{"formula": "zirconium gold gallium nitride (Zr4AuGaN2)", "sg": "P-6m2", "case": "Ga(Zr)[0] center (site 1 of 2), 32-atom cell, from the pure elements", "xc": "r²SCAN", "E_f [eV]": 3.1}
{"formula": "Ca2Au3Sn2 intermetallic", "sg": "C2/m", "case": "Ca(Sn)[0] center (13-fold site), 42-atom cell, from the pure elements", "xc": "GGA-PBEsol", "E_f [eV]": -0.3}
{"formula": "Hf3Pt2PdZnIn2", "sg": "Cm", "case": "neutral Zn-on-Hf antisite (13-fold site), 27-atom cell, from the pure elements", "xc": "r²SCAN", "remark": "doubtful: a label or description may not fit the structure that was computed", "E_f [eV]": 1.6}
{"formula": "LiYB4H16", "sg": "P-42m", "case": "neutral H vacancy (site 2 of 3), 44-atom cell, from the pure elements", "xc": "r2SCAN+D3(BJ)", "E_f [eV]": 1.8}
{"formula": "RuRh2 intermetallic", "sg": "P-3m1", "case": "N(i)[0] center, 27-atom cell, Ru-rich", "xc": "GGA-PBEsol", "E_f [eV]": 1.0}
{"formula": "ordered Sn0.25Ge0.6875Si0.0625", "sg": "P3m1", "case": "V(Ge)[0] center (site 6 of 11), 48-atom cell, from the pure elements", "xc": "GGA-PBEsol", "E_f [eV]": 2.2}
{"formula": "strontium lanthanum germanide (SrLaGe4)", "sg": "I-4m2", "case": "V(Sr)[0] center, 30-atom cell, from the pure elements", "xc": "GGA-PBEsol", "E_f [eV]": 3.0}
{"formula": "Pt6NiZn2 intermetallic", "sg": "Fmmm", "case": "V(Pt)[0] center (next to 1 Ni, 8 Pt and 3 Zn), 27-atom cell, from the pure elements", "xc": "r2SCAN+SOC", "remark": "doubtful: it includes the strain energy of another functional's geometry", "E_f [eV]": 1.3}
{"formula": "KVS2O8", "sg": "C2/m", "case": "H(i)[0] center, 36-atom cell, from the pure elements", "xc": "r2SCAN+rVV10", "E_f [eV]": 0.8}
{"formula": "LaH2Cl", "case": "V(La)[0] center in a sheet, 72-atom cell, from the pure elements", "xc": "r²SCAN", "remark": "doubtful: the cell's symmetry or starting geometry may have kept it from a lower structure", "E_f [eV]": 9.6}
{"formula": "indium gallium aluminum nitride (InGa3Al3N7)", "sg": "R3m", "case": "V(Al)[0] center (site 1 of 3), 42-atom cell, from the pure elements", "xc": "r²SCAN", "E_f [eV]": 8.9}
{"formula": "Cu2HgSnS2Se2", "sg": "C2", "case": "Sn(Hg)[0] center, 32-atom cell, from the pure elements", "xc": "BEEF-vdW", "remark": "doubtful: it includes the strain energy of another functional's geometry", "E_f [eV]": 0.1}
{"formula": "W2MoGe2Si4", "sg": "I4mm", "case": "W(Mo)[0] center, 36-atom cell, from the pure elements", "xc": "HSE", "remark": "doubtful: it includes the strain energy of another functional's geometry", "E_f [eV]": 0.6}
{"formula": "NbRhCoGa", "sg": "I-4m2", "case": "neutral Nb-on-Rh antisite, 32-atom cell, from the pure elements", "xc": "HSE", "remark": "doubtful: it includes the strain energy of another functional's geometry", "E_f [eV]": 2.9}
{"formula": "Pt3Au2 intermetallic", "sg": "P-3m1", "case": "V(Pt)[0] center (next to 6 Au and 6 Pt), 35-atom cell, Au-rich", "xc": "OFR2", "remark": "doubtful: it includes the strain energy of another functional's geometry", "E_f [eV]": 1.3}
{"formula": "ordered LiBa0.5Sr0.5Sb", "sg": "P-3m1", "case": "Sr(Li)[0] center, 24-atom cell, from the pure elements", "xc": "HSE", "remark": "doubtful: it includes the strain energy of another functional's geometry", "E_f [eV]": 1.5}
{"formula": "Ba2MgGa3Al4", "sg": "P-4m2", "case": "neutral Al vacancy (site 2 of 3), 30-atom cell, from the pure elements", "xc": "HSE", "remark": "doubtful: it includes the strain energy of another functional's geometry", "E_f [eV]": 1.0}
{"formula": "barium rhodium bismuth oxide (Ba3Rh2BiO9)", "sg": "P-3m1", "case": "O(i)[0] center, 30-atom cell, from the pure elements", "xc": "r²SCAN", "E_f [eV]": 1.1}
{"formula": "Pd5S2", "sg": "P-1", "case": "neutral S vacancy, 28-atom cell, S-rich", "xc": "MS-B86bl", "remark": "doubtful: it includes the strain energy of another functional's geometry", "E_f [eV]": 1.3}
{"formula": "La5Pd2Au intermetallic", "sg": "I4/mcm", "case": "Au(La)[0] center (14-fold site), 32-atom cell, from the pure elements", "xc": "HSE", "remark": "doubtful: it includes the strain energy of another functional's geometry", "E_f [eV]": -1.1}
{"formula": "RuCo6Cu5", "sg": "Pm", "case": "neutral Cu vacancy (next to 5 Co and 7 Cu), 48-atom cell, from the pure elements", "xc": "BEEF-vdW", "remark": "doubtful: it includes the strain energy of another functional's geometry", "E_f [eV]": 1.1}
{"formula": "barium hafnium oxide (Ba6HfO8)", "sg": "Fm-3m", "case": "O(i)[0] center, 30-atom cell, from the pure elements", "xc": "r²SCAN", "E_f [eV]": -0.5}
{"formula": "Ti5Pt5Ge2Si3", "sg": "Imm2", "case": "neutral Ge-on-Si antisite (site 2 of 2), 30-atom cell, from the pure elements", "xc": "OFR2", "remark": "doubtful: it includes the strain energy of another functional's geometry", "E_f [eV]": 0.2}
{"formula": "Y2GeCl2", "sg": "R-3m", "case": "Cl(Ge)[0] center, 35-atom cell, from the pure elements", "xc": "DFT-LDA", "remark": "doubtful: it includes the strain energy of another functional's geometry", "E_f [eV]": -1.7}